First-principles data

crystal & case & functional & remark & result \\
\hline
α-cristobalite SiO2(101) with 4.9 single silanols per nm² & surface O atom (bonded to H and Si, and to Sc of the adsorbate; level with the adsorbate-free surface's top heavy atom) beside the adsorbed product of the step O-Sc(C5H5)2* + O3 → O-Sc(C5H5)(C5H5O3)* (earlier: ScCp3 binds at O-H and loses Cp as CpH), coverage 0.61 per nm² & PBEsol ΔSCF on r2SCAN+rVV10 geometries & its lab check passed, but had no case like this; the product may have lower forms & E$_{B}$(O 1s) (adsorbate-free surface E$_{vac}$ = 0, calibrated to one experimental line) 539.52 eV; oxygen 1s core-electron binding energy shift (ΔCEBE) from the same level in the substrate 1.58 eV \\
hydroxylated α-Al2O3(1-102), with 4.1 terminal OH and 4.1 bridging OH per nm² & O atom (bonded to H and C, and to Al of the surface; accepting an H bond from O, donating an H bond to O) of intact adsorbed MeOH, coverage 0.82 per nm² & HSE06 ΔSCF on r2SCAN+rVV10 geometries & - & E$_{B}$(O 1s) (adsorbate-free surface E$_{vac}$ = 0, calibrated to one experimental line) 538.52 eV; oxygen 1s core-electron binding energy shift (ΔCEBE) from the same level in the substrate 2.76 eV \\
hydroxylated ($\bar{1}$11) surface of monoclinic HfO$_{2}$ with 2.3 terminal and 2.3 bridging OH groups per nm² & surface O atom (bonded to Hf, and to Al of the adsorbate; 0.1 Å above the adsorbate-free surface's top heavy atom) beside the adsorbed product of the step O-H* + O-AlMe(OiPr)* → (O)2Al(OiPr)* + CH4 (earlier: AlMe2(OiPr) monomer binds at O-H and loses Me as CH4), adsorption density 0.76 nm⁻² & r2SCAN ΔSCF on r2SCAN+rVV10 geometries & its lab check passed, but had no case like this; the product may have lower forms & E$_{B}$(O 1s) (adsorbate-free surface E$_{vac}$ = 0, calibrated to one experimental line) 534.57 eV; oxygen 1s core-electron binding energy shift (ΔCEBE) from the same level in the substrate -0.63 eV; initial-state component of the O 1s binding energy shift with respect to the substrate line -1.11 eV; core-hole screening contribution to the O 1s BE shift relative to the substrate signal 0.48 eV \\
($\bar{1}$11)-oriented monoclinic ZrO$_{2}$ after surface hydroxylation (4.5 × 10¹⁴ OH/cm² in bridging sites) & O atom (bonded to S) of intact adsorbed MeSO3H, adsorption density 0.75 nm⁻² & r2SCAN ΔSCF on r2SCAN+rVV10 geometries & its lab check passed, but had no case like this; at best metastable, as a reacted form is lower; a bond of the surface opens & E$_{B}$(O 1s) (adsorbate-free surface E$_{vac}$ = 0, calibrated to one experimental line) 536.98 eV; oxygen 1s core-electron binding energy shift (ΔCEBE) from the same level in the substrate 2.32 eV; initial-state component of the O 1s binding energy shift with respect to the substrate line 0.61 eV; core-hole screening contribution to the O 1s BE shift relative to the substrate signal 1.71 eV \\